DFT results

a free-standing (100) film of 6 cation layers cut from rutile (P42/mnm) TiO2, 2×2 cell, with 3 HF taken up on each face per 54 Å² cell by PBEsol on r²SCAN+rVV10 geometries (remark: not checked against measurements; these methods wrongly put other TiO2 phases below rutile) → total energy referenced to the bulk P42/mnm rutile phase and isolated HF molecules (T = 0 K) -90.4 meV per cation